DFT results

We ran r2SCAN+rVV10, averaged at 300 K on Cu3In3Te4I4 (P-4) and found that its mean hole mass is 0.82 mₑ. When NaSnN (P63mc) is calculated with r2SCAN+rVV10, averaged at 300 K, the mean hole mass is 1.12 mₑ. We ran r2SCAN, averaged at 300 K on ReAlSi (Imm2, no. 44) and found that its mean hole mass is 0.31 mₑ. When Tl$_{4}$SeCl$_{2}$ (I$\bar{4}$2d, no. 122) is calculated with r2SCAN+rVV10, averaged at 300 K, the mean hole mass is 0.85 mₑ. When GeMoO$_{4}$ (I4$_{1}$/a, no. 88) is calculated with r2SCAN, averaged at 300 K, the mean hole mass is 1.20 mₑ. When LiCrSe2 (P-3m1) is calculated with r2SCAN, averaged at 300 K, the mean hole mass is 1.46 mₑ. When In$_{3}$AsSe$_{3}$ (R3m, no. 160) is calculated with a calculation of effective masses (r2SCAN on HSE06+D3's structure, without spin-orbit coupling), the mean hole mass is 1.42 mₑ, the density-of-states mass of the electrons is 0.09 mₑ, the electron mass in the lightest direction is 0.09 mₑ, the electron mass in the heaviest direction is 0.10 mₑ, the electrons' distance to the next band at their edge is 1.56 eV and the density-of-states mass of the holes is 3.16 mₑ. When BaO (P4/nmm, no. 129) is calculated with a calculation of effective masses (r2SCAN on HSE06's structure, without spin-orbit coupling), the mean hole mass is 1.90 mₑ, the density-of-states mass of the electrons is 0.467 mₑ, the electron mass in the lightest direction is 0.472 mₑ, the electron mass in the heaviest direction is 0.489 mₑ, the electrons' distance to the next band at their edge is 0.50 eV and the density-of-states mass of the holes is 5.506 mₑ. Measurements on BaO (phase not stated) find an electron mass of 0.59 m_e (600 K, Hall mobility).